DFT results

crystal & case & method & remark & log10 of the net rate per site in s⁻¹, ignoring competing reactions (150 °C) & log10 of the net rate per site in s⁻¹, ignoring competing reactions (250 °C) & log10 of the net rate per site in s⁻¹, ignoring competing reactions (350 °C) \\
\hline
a-SiO2 with an OH site density of 4.1 sites/nm² & reaction [C2H3O2]* + Ru(EtCp)(NC4H4) → EtCp* + [C2H3O2]Ru(NC4H4) (Ru(EtCp)(NC4H4) = (ethylcyclopentadienyl)(pyrrolyl)ruthenium) at a full inhibitor layer of acetic acid (bound by AcOH + OH* → C2H3O2* + H2O; 3.4 per nm²), less one molecule per cell,, cell footprint 1.45 nm², gas pressure set to 10 Pa & transition-state theory on ωB97M-V//r2SCAN+rVV10 & not checked against measurements; from a constrained structure, not a true saddle; one patch of a glass that a learned potential made; the slab has a lower form; with estimated vibrations & -34.1 & -28.0 & -23.8 \\